Computed values

compound & symmetry & functional & result \\
\hline
CaCr2S4 & Imma & DFT-r2SCAN & energy above the hull (EAH) 51 meV per atom; cohesive energy 4.38 eV per atom; ρ_calc 3.31 g cm⁻³ \\
YAlTiO5 & Pbam & DFT-r2SCAN & 44 component of the elastic stiffness tensor in Voigt notation 95.4 GPa; 55 component of the elastic stiffness tensor in Voigt notation 92.4 GPa; 66 component of the elastic stiffness tensor in Voigt notation 96.2 GPa \\
BaMoCoP2 & I-4m2 & r²SCAN + SOC & Co orbital moment for magnetization along [110] 0.078 μ_B; Co orbital moment for magnetization along [1 −1 0] 0.077 μ_B \\
La10Se19 & P42/n & r²SCAN+rVV10 & 5d-projected electron count per La site in the occupied bands 1.8; 4f-projected electron count per La site in the occupied bands 0.2; La 4f-band center vs. VBM (occupied states) -1.63 eV; 4p-projected electron count per Se site in the occupied bands 4.5; Se 4p-band center vs. VBM (occupied states) -2.38 eV \\
TaNiRuRh & Pmmm & DFT-r2SCAN & cell volume per atom 13.7 Å3/atom \\
LuPb3 & Pm-3m & DFT-r2SCAN & Lu 5d partial density of states at the Fermi level per eV per Lu atom 0.67; Lu 4f partial density of states at the Fermi level per eV per Lu atom 0.002; Pb 6s partial density of states at the Fermi level per eV per Pb atom 0.083; Pb 6p partial density of states at the Fermi level per eV per Pb atom 0.47 \\
HfTiMoAu & P4mm & DFT-r2SCAN & 5d-projected electron count per Hf site in the occupied bands 3.0; band center ε_5d − E_F of occupied Hf states -2.32 eV; 3d-projected electron count per Ti site in the occupied bands 2.8; band center ε_3d − E_F of occupied Ti states -1.62 eV; 4d-projected electron count per Mo site in the occupied bands 5.5; band center ε_4d − E_F of occupied Mo states -1.76 eV \\
CsCuPS3 & P21/c & DFT-r2SCAN & r2SCAN band gap without spin-orbit coupling 2.37 eV \\
Ba2Rh3Ge & R-3m & DFT-r2SCAN & hyperbolic spectral bandwidth Δ(ħω) 0.00 eV; average interband contribution to Im(ε) in the 800–2500 nm range 27 \\
SrIn2NpF8 & Pmmm & DFT-HSE06 & calculated E_g 2.03 eV \\
ordered Cs0.5K0.5NO3 & C2/c & r²SCAN shifted to the HSE06 gap & refractive index at 589 nm at 30° to the c axis 1.39; real part of the refractive index for E ∥ b at 589 nm 1.59; principal refractive index at 589 nm (50° from a) 1.61 \\
Cs2LiTmBr6 & Fm-3m & r²SCAN+rVV10 & electron band mass 1.30 m0 \\
Sr2CaAsCl3 & P4/mmm & DFT-HSE06 & calculated E_g 2.39 eV \\
Sc6O2N & R-3 & DFT-HSE06 & maximum absolute local magnetic moment on Sc (atomic-sphere integration) 0.15 μ_B \\
ordered CsHg0.5Zn1.5F6 & C2/m & DFT-r2SCAN & cell volume per atom 16.3 Å3/atom \\
Sc3MgN & C2/m & DFT-r2SCAN & shear elastic modulus 40.6 GPa; Young's modulus 103 GPa; negative ratio of transverse to axial strain 0.27; ρ_calc 3.03 g cm⁻³; bulk modulus B 74.0 GPa; universal anisotropy index A^U 2.8 \\
ordered ZnTe0.5S0.5 & Cm & DFT-r2SCAN & DOS effective mass m_d* of the conduction band 0.16 m0; effective density of states in the conduction band at 300 K 1.6e+18 cm^-3; energy offset of the second conduction band from the first 0.59 eV; hole effective mass m_h* 0.42 m0; m_h* (DOS) 1.4 m0; N_V (300 K) 4.1e+19 cm^-3 \\
Cu2HgGeSeS3 & Cm & DFT-r2SCAN & effective mass of electrons at an angle of 23° to the normal of the ab plane 0.079 m0; electron m* at 23° relative to the a axis 0.093 m0; conduction-band effective mass along b 0.099 m0 \\
Ba2Ir2As2N & P-1 & DFT-r2SCAN & 24 component of the elastic stiffness tensor in Voigt notation 5.0 GPa; 25 component of the elastic stiffness tensor in Voigt notation 6.3 GPa; 26 component of the elastic stiffness tensor in Voigt notation -20.9 GPa; 34 component of the elastic stiffness tensor in Voigt notation 3.6 GPa; 35 component of the elastic stiffness tensor in Voigt notation 0.2 GPa; 36 component of the elastic stiffness tensor in Voigt notation 7.6 GPa \\
C15H19CuN3O2 & P-1 & r²SCAN+rVV10 & formation energy -0.11 eV per atom \\
TbHICl & R3m & r²SCAN+rVV10 & electron band mass 1.30 m0 \\
BaCaGeS4 & P21/m & r²SCAN+rVV10 & electron band mass 0.88 m0 \\
BaLu2O4 & Cmcm & DFT-r2SCAN & r2SCAN band gap without spin-orbit coupling 3.22 eV \\
C26H28Cl2N4O2RuS2 & C2 & r²SCAN+rVV10 & mean Bader charge on nitrogen atoms -1.29 e; mean Bader charge on hydrogen atoms 0.08 e; mean Bader charge on ruthenium atoms 1.02 e; mean Bader charge on carbon atoms 0.10 e; mean Bader charge on oxygen atoms -1.36 e; mean Bader charge on sulfur atoms 1.30 e \\